Computed values

transition-state theory on optB88-vdW//r2SCAN+rVV10 run on chlorinated monoclinic HfO2(-111) surface with 2.3 terminal and 6.9 bridging Cl atoms per nm², reaction Cl* + SiMe3(NMe2) → NMe2* + SiMe3Cl (SiMe3(NMe2) = (dimethylamino)trimethylsilane), at a gas pressure of 10 Pa, in a 1.31 nm² simulation cell (remark: r2SCAN+rVV10 missed its lab check on sticking probabilities; includes the strain of a crowded layer) finished: Arrhenius activation energy of the reaction from the adsorbed state at 250 °C = 2.77 eV, log10[k(250 °C)/s⁻¹] for the adsorbed precursor state reacting = -16.9, log10 of the rate constant of the reverse reaction in s⁻¹ at 250 °C = -10.7, base-10 logarithm of the reactive sticking coefficient, 250 °C = -28.9
transition-state theory on r2SCAN+rVV10 run on bare (111) face of copper, reaction HCOOH → O2CH* + H* (by O-H scission), at a gas pressure of 10 Pa, in a 0.88 nm² simulation cell (remark: this method missed its lab check on sticking probabilities) finished: Arrhenius activation energy of the reaction from the adsorbed state at 250 °C = 0.42 eV, lg(A/s⁻¹) for the forward reaction of the adsorbed reactant, T = 250 °C = 12.9, log10[k(250 °C)/s⁻¹] for the adsorbed precursor state reacting = 8.8, log10 of the rate constant of the reverse reaction in s⁻¹ at 250 °C = 3.2, base-10 logarithm of the reactive sticking coefficient, 250 °C = -2.2
transition-state theory on HSE06-D3(BJ)//r2SCAN+rVV10 run on amorphous Al2O3 surface with an OH density of 7.2 nm⁻², reaction O-H* + MoO2Br2 → O-MoO2Br* + HBr at a full inhibitor layer of acetylacetone (enol) (bound by Hacac + OH* → C5H7O2* + H2O; 3.6 per nm²), less one molecule per cell,, at a gas pressure of 10 Pa, in a 1.11 nm² simulation cell (remark: not checked against measurements; an unconfirmed saddle; one patch of a glass that a learned potential made; the slab has a lower form; with estimated vibrations) finished: Arrhenius activation energy of the reaction from the adsorbed state at 400 °C = 0.50 eV, log10[k(400 °C)/s⁻¹] for the adsorbed precursor state reacting = 9.4, log10 of the rate constant of the reverse reaction in s⁻¹ at 400 °C = 11.9, base-10 logarithm of the reactive sticking coefficient, 400 °C = -0.1
transition-state theory on HSE06-D3(BJ)//r2SCAN+rVV10 run on amorphous Ta2O5 with 4.7 OH per nm², reaction O-H* + MoO2Cl2 → O-MoO2Cl* + HCl at a full inhibitor layer of trimethoxy(propyl)silane (bound by Si(nPr)(OMe)3 + H* → SiC5H13O2* + CH4O; 1.6 per nm²), 1.27 nm² cell, gas at 10 Pa (remark: not checked against measurements; one patch of a glass that a learned potential made; the slab has a lower form; with estimated vibrations) finished: Arrhenius activation energy of the reaction from the adsorbed state at 400 °C = 0.68 eV, log10[k(400 °C)/s⁻¹] for the adsorbed precursor state reacting = 8.1, log10 of the rate constant of the reverse reaction in s⁻¹ at 400 °C = 10.4, base-10 logarithm of the reactive sticking coefficient, 400 °C = -1.9